Computed values

HSE06+D3 predicts that Ba3ScCO3F7 (Cmcm) has a total magnetic moment per atom of 0.00 Bohr magnetons per atom.
r2SCAN+rVV10 gives SnHgAg2Te4 (I-42m) a mean atomic volume of 33.3 A^3/atom.
r2SCAN predicts that CoLaSb2 (P4/nmm) has a density of 7.39 g/cc, a ΔE vs. competing phases of 85 meV atom⁻¹, an atomisation energy per atom of 4.17 eV atom⁻¹ and a DOS at the Fermi level of 0.42 per eV per atom.
time-dependent r2SCAN predicts that Mo4AlS8 (F-43m) has a main peak position of the TDDFT energy-loss function of 23.1 eV.
r2SCAN, for the best-conducting or the mean polarisation predicts that PdBaGe2 (Pmmn) (remark: above a zero of ε1 at 1.62 eV that is too damped to count) has a lowest plasmon energy for the electric field along the most conductive direction or averaged over directions of 12.31 eV.
Eliashberg theory (on r2SCAN's linear response, with PBEsol's spin-orbit correction) predicts that InPtLu (P-62m) has an electronic heat capacity coefficient calculated with r2SCAN, after any correction for spin-orbit interaction of 7.47 mJ/(mol K²), a T_c (anisotropic Eliashberg, r2SCAN, any SOC correction included) of 1.0 K, an electron-phonon coupling constant λ of 0.52, a superconducting critical temperature T_c from the isotropic Eliashberg equations of 0.9 K, an intrinsic London penetration depth of 66 nm and a r2SCAN superconducting coherence length in the clean limit, including any spin-orbit correction of 390 nm.
r2SCAN+rVV10 gives C49 hafnium disilicide a modulus of rigidity (G) of 104 GPa and an E of 250 GPa.
r2SCAN+rVV10 predicts that the (310) spinel Zr2CuS4 surface has a vacuum work function of 4.74 eV.
optB86b-vdW gives beta-niobium oxynitride a ΔE_f of -1.95 eV atom⁻¹.
r2SCAN+rVV10 predicts that the (210) surface of HgCd3Te4 (P-43m) has a surface energy of 0.37 J/m².
r2SCAN+U predicts that cobalt pyrophosphate (Co2P2O7) (P2_1/c) has a total magnetic moment per atom of 0.00 Bohr magnetons per atom.
Boltzmann equation in the hybrid HSE06 gives SnIn2Se (I-42d) (remark: without scattering by electrons) a max-to-min anisotropy ratio of the phonon thermal conductivity at room temperature from HSE06 BTE calculations of 1.08, a phonon thermal conductivity κ_ph in the direction where it is lowest, from the Boltzmann equation with HSE06 at room temperature of 3.64 W/m·K and a directionally averaged HSE06 κ_L at room temperature of 3.8 W/m·K.
HSE06 gives AlLu3O6 (Cmc2_1) a calculated band-gap energy of 5.83 eV.
r2SCAN, of the electrons alone, at long wavelengths predicts that KSi2N3 (Cmc2_1) has a n_max − n_min of 0.087 and a refraction index of 2.045.
r2SCAN gives Co6Y12Li (Im-3) a density of 5.06 g/cc, a ΔE vs. competing phases of 37 meV atom⁻¹, an atomisation energy per atom of 4.21 eV atom⁻¹ and a DOS at the Fermi level of 0.94 per eV per atom.
r2SCAN predicts that Ga2Sc5O2 (Imma) has a defect-free London length λ_L calculated with r2SCAN, including the spin-orbit correction if any of 124 nm, a r2SCAN superconducting coherence length in the clean limit, including any spin-orbit correction of 1238 nm, a λ_ep⟨(ħω)²⟩ of 205 meV² and a r2SCAN logarithmically averaged phonon energy ħω_log, with the spin-orbit coupling correction if any of 14.5 meV.
Boltzmann equation in r2SCAN+rVV10 predicts that CdHgTeSe (R3m) (remark: without scattering by electrons) has a ratio of maximum to minimum directional lattice thermal conductivity at room temperature from the Boltzmann transport equation with the r2SCAN functional of 1.46, a r2SCAN BTE phonon thermal conductivity κ_ph in the direction of poorest heat conduction at room temperature of 0.70 W/m·K and a direction-averaged lattice thermal conductivity κ_L at room temperature from dispersion-corrected r2SCAN of 0.912 W/m·K.
r2SCAN gives the (001) surface of NaCu3Se2 (C2/m) a surface energy of 0.25 J/m².
the study of a defect (r2SCAN, against HSE06's band edges) predicts that indium replacing cadmium (InCd) in spinel Sc2CdS4 has a defect formation energy at mid-gap under the most favorable growth conditions of -0.74 eV.
r2SCAN gives the (10-10) surface of ErFe2Al (P63/mmc) a vacuum work function of 3.43 eV.
HSE06 predicts that Mg4TiN4 (Cmcm) has a calculated band-gap energy of 3.11 eV.
r2SCAN gives ordered InAs0.25P0.75 (Amm2) a total magnetic moment per atom of 0.00 Bohr magnetons per atom.
r2SCAN predicts that IrGdSi3 (I4mm) has a ΔE_f of -0.83 eV atom⁻¹.
r2SCAN predicts that Sc12Ni5In (Immm) has a total magnetic moment per atom of 0.00 Bohr magnetons per atom.